Simulation summary

At the r2SCAN level, calcium copper oxide (CaCu4O3) (space group I4/mmm) shows a formation energy of -0.94 eV per atom.
According to r2SCAN, LiCuP2N4 (space group I-4) has a formation energy of -0.62 eV per atom.
At the r²SCAN+rVV10 level, ZrNO4 (space group P-1) shows a formation energy of -1.95 eV per atom.
At the r²SCAN+rVV10 level, indium tin antimonide (InSn3Sb) (space group Imm2) shows a formation energy of -0.06 eV per atom.
At the r2SCAN level, vanadium molybdenum phosphide (VMoP2) (space group P-6m2) shows a formation energy of -0.79 eV per atom.
At the r2SCAN level, lanthanum nickel arsenide (La5Ni2As) (space group Pna2_1) shows a formation energy of -0.57 eV per atom.
At the r²SCAN+rVV10 level, bismuth copper oxide (Bi2Cu2O5) (space group Pna2_1) shows a formation energy of -1.03 eV per atom.
According to r²SCAN+rVV10, Bi (space group P-3m1) has a formation energy of 0.06 eV per atom.